Simulation summary

MACE-MPA-0 (machine-learned potential) predicts that the (11-20) surface of rhombohedral perovskite CeBaO3 (12.5 Å thick) has a surface energy σ of 0.71 J m⁻².